Computed values

Task: estimate the SevenNet-0 (machine-learned potential) result for CoCu2Al4 (space group R-3m) (remark: without LO-TO splitting).
Answer: top zone-centre optical mode 372 cm⁻¹

Task: estimate the mBEEF result for a (010)-oriented surface of Tl2PdClBr3 (space group Amm2) (10.1 Å thin film) (remark: doubtful: it includes the strain energy of another functional's geometry).
Answer: E_surf 0.17 J m⁻²

Q: What does N12 give for a (110)-oriented surface of ytterbium hexaboride (space group Pm-3m) (5.8 Å thin film) (remark: doubtful: it includes the strain energy of another functional's geometry)?
A: The E_surf is 3.13 J m⁻².

Task: estimate the HSE06 result for a substitutional indium impurity at the aluminum site (In(Al)) (next to 2 P and 2 Sb) in Ga4Al2P3Sb3 (space group Cm) (site fraction 1/6).
Answer: calculated max. energy gap near E_F 1.141 eV and calculated gap between the highest occupied and lowest unoccupied levels 1.141 eV

Task: estimate the HSE06 result for a (110)-oriented surface of WIr5Al4 (space group P4/mmm) (8.2 Å thin film) (remark: doubtful: it includes the strain energy of another functional's geometry).
Answer: E_surf 2.63 J m⁻²

Q: What does HISS give for a (11-20)-oriented surface of RbNaPb2As2 (space group P3m1) (8.5 Å thin film)?
A: The calculated E_gap is 0.73 eV.

Q: What does HSE06 give for neutral hydrogen at an interstitial site (H(i)) in Hf2RuRh (space group Fm-3m) (supercell of 32 atoms)?
A: The N(E) within ~0.4 eV of E_F is 0.567 states/eV per atom.

Q: What does HSEsol give for the (11-20) surface of K2CuIrH6 (space group P-3m1) (11.3 Å film)?
A: The calculated lowest direct bandgap is 2.789 eV.

Q: What does LDA give for a (101)-oriented surface of Mg4SnSb (space group P4/mmm) (15.7 Å thin film) (remark: doubtful: it includes the strain energy of another functional's geometry)?
A: The E_surf is 0.52 J m⁻².

Task: estimate the PBEsol result for a (10-11)-oriented surface of Li2CaAg2As2 (space group R-3m) (3.7 Å thin film).
Answer: electron work function 3.59 eV

Task: estimate the HSE06 result for LaZr8 (space group I4/mmm).
Answer: N(E) within ~0.2 eV of E_F 1.099 states/eV per atom

Task: estimate the BEEF-vdW result for a (010)-oriented surface of SrCuMnSe3 (space group P2_1/m) (5.9 Å thin film).
Answer: electron work function 4.14 eV

Task: estimate the WC result for Ag2In2GeO6 (space group C2/m).
Answer: direction-averaged hole mass m_h (harmonic mean) 1.501 m_e

Task: estimate the r²SCAN result for a substitutional silicon impurity at the aluminum site (Si(Al)) in kappa-Co3AlC (with 25% silicon).
Answer: a 3.676 Å, mean distance between the dopant and its 12 nearest neighbours 2.579 Å and change in average atomic volume -0.753 %

Task: estimate the r2SCAN+rVV10 result for neutral antisite manganese on the vanadium sublattice (Mn(V)) in Ti3VMn4 (space group P4/mmm) (supercell of 32 atoms) (remark: doubtful: the average over energy may be far from the value at the Fermi level itself, and can even change the other way).
Answer: N(E) within ~0.4 eV of E_F 0.912 states/eV per atom

Q: What does r²SCAN give for CuAg5Sn2Sb2 (space group Pm)?
A: The calculated E_gap is 0.00 eV.

Task: estimate the HSEsol result for a (101)-oriented surface of Y5PtZn4 (space group P4/mmm) (3.5 Å thin film).
Answer: N(E) within ~0.2 eV of E_F 0.930 states/eV per atom

Task: estimate the PBEsol result for the neutral nitrogen self-interstitial (N(i)) in BaLaNO (space group Pca2_1) (pure-element reservoirs, 32-atom supercell).
Answer: formation enthalpy 0.24 eV

Q: What does HSE06 give for the (0001) surface of Ni3AuSb8 (space group R-3) (7.3 Å film) (remark: doubtful: it includes the strain energy of another functional's geometry)?
A: The E_surf is 1.13 J m⁻².

Task: estimate the PBEsol result for Y4CTe2 (space group C2/m).
Answer: formation enthalpy -0.98 eV atom⁻¹

In the lab, Si0.5Ge0.5 (alloy, amorphous) shows an optical gap of 1.43 eV (film, hydrogenated a-Si,Ge:H, about 50 at.% Ge, magnetron sputtered, Tauc plot).
Task: estimate the N12-SX result for ordered Si0.5Ge0.5 (space group R3).
Answer: calculated max. energy gap near E_F 1.144 eV and calculated gap between the highest occupied and lowest unoccupied levels 1.144 eV

Task: estimate the r²SCAN result for a (10-10)-oriented surface of BaPd2Au (space group R-3m) (8.0 Å thin film).
Answer: mean nearest-neighbour distance 2.749 Å, geometric slab thickness excluding atomic radii 6.892 Å and shortest interatomic distance 2.672 Å

Q: What does HSE06 give for As substituting for O in cubic Y2O3 (space group Ia-3) (1 in 24) (remark: doubtful: a label or description may not fit the structure that was computed)?
A: The mean distance between the dopant and its 4 nearest neighbours is 2.597 Å.

Q: What does r2SCAN+rVV10 give for a substitutional selenium impurity at the tellurium site (Se(Te)) (site 1 of 3) in Sn5Te6 (space group C2/m) (site fraction 1/18)?
A: The N(E) within ~0.4 eV of E_F is 0.473 states/eV per atom.

Q: What does SCAN+rVV10 give for Cd4FeOTe4 (space group I-4)?
A: The largest on-site spin moment is 3.372 Bohr magnetons.

Task: estimate the r²SCAN result for NbCo2Al3 (space group P4/mmm).
Answer: a 2.839 Å, lattice parameter c 9.684 Å, D_calc 6.206 g/cm3, mean nearest-neighbour distance 2.512 Å and shortest interatomic distance 2.443 Å

Task: estimate the r²SCAN result for Zr4TiIn3 (space group I4/mmm).
Answer: a 4.375 Å, lattice parameter c 17.98 Å, D_calc 7.306 g/cm3, mean nearest-neighbour distance 3.091 Å and shortest interatomic distance 3.090 Å

Q: What does PBEsol give for YWO4 (space group C2/c)?
A: The lowest zone-center optical phonon frequency (negative if imaginary) is -33.04 cm⁻¹.

Q: What does r2SCAN+rVV10 give for ULa2O6 (space group P-3m1)?
A: The cell volume per atom is 14.3 Å^3/atom.

Q: What does PBEsol give for a (010)-oriented surface of Au3Sb2 (space group Pbam) (8.4 Å thin film)?
A: The N(E) within ~0.2 eV of E_F is 0.460 states/eV per atom.

Q: What does HSE12 give for a (100)-oriented surface of Sr2PtZn (space group P2_1/m) (11.5 Å thin film)?
A: The electron work function is 3.04 eV.

Task: estimate the r²SCAN result for a (101)-oriented surface of Hf2Ge (space group I4/mcm) (8.2 Å thin film).
Answer: mean nearest-neighbour distance 2.748 Å, geometric slab thickness excluding atomic radii 6.648 Å and shortest interatomic distance 2.627 Å